CSe5Y6 in C2/m was studied in PET-OMat-S (machine-learned potential), where its modulus of rigidity (Hill average) equals 39.65 GPa, its Hill-averaged Young's modulus equals 100.8 GPa, its Poisson's ratio νH in the Hill approximation equals 0.272, its longitudinal wave velocity of the polycrystalline aggregate equals 4.726 km/s, its S-wave velocity of the polycrystalline material equals 2.647 km/s and its elastic Debye temperature θD equals 308.5 K.
InFe2Co9N3 in P-3m1 was studied in MACE-MPA-0 (machine-learned potential), where its modulus of rigidity (Hill average) equals 88.72 GPa, its Hill-averaged Young's modulus equals 232.3 GPa, its maximum phonon frequency at Γ (simulation cell) equals 450.2 cm^-1, its mixing enthalpy with respect to Pm-3m FeCo3N and Pm-3m InCo3N equals 12.58 meV atom⁻¹, its Poisson's ratio νH in the Hill approximation equals 0.309 and its longitudinal wave velocity of the polycrystalline aggregate equals 6.214 km/s.
Al2Cu3Hf2Ni in P3m1 was studied in MACE-MPA-0 (machine-learned potential), where its modulus of rigidity (Hill average) equals 69.45 GPa, its Hill-averaged Young's modulus equals 179.3 GPa, its c11 equals 236.3 GPa, its c12 equals 102.4 GPa, its c13 equals 87.63 GPa and its c33 equals 257.6 GPa.
K4CdP2 in R-3m was studied in r²SCAN, where its modulus of rigidity (Hill average) equals 8.84 GPa, its Hill-averaged Young's modulus equals 22.77 GPa, its c11 equals 31.73 GPa, its c12 equals 10.80 GPa, its c13 equals 8.32 GPa and its c33 equals 43.62 GPa.
AsNbO4 in P-1 was studied in rVV10, where its modulus of rigidity (Hill average) equals 34.83 GPa, its Hill-averaged Young's modulus equals 85.91 GPa and its Poisson's ratio νH in the Hill approximation equals 0.233.
Within HSE, Mg2O2S3Zn3 in P1 is found to have a modulus of rigidity (Hill average) of 34.19 GPa, a Hill-averaged Young's modulus of 90.89 GPa, a mixing enthalpy with respect to C2 Mg2Zn3O5 and C2 Mg2Zn3S5 of 33.90 meV atom⁻¹, a Poisson's ratio νH in the Hill approximation of 0.329, a longitudinal wave velocity of the polycrystalline aggregate of 6.009 km/s and a S-wave velocity of the polycrystalline material of 3.031 km/s.
C3W2Zr2 in R-3m was studied in PET-OMat-S (machine-learned potential), where its modulus of rigidity (Hill average) equals 107.5 GPa, its Hill-averaged Young's modulus equals 281.6 GPa, its c11 equals 434.6 GPa, its c12 equals 118.6 GPa, its c13 equals 168.8 GPa and its c33 equals 440.5 GPa.
Cs4O4Rh in I4/m was studied in MACE-MPA-0 (machine-learned potential) (remark: not the ground state), where its modulus of rigidity (Hill average) equals 7.49 GPa, its Hill-averaged Young's modulus equals 20.38 GPa, its c11 equals 44.76 GPa, its c12 equals 18.59 GPa, its c13 equals 15.90 GPa and its c33 equals 32.81 GPa.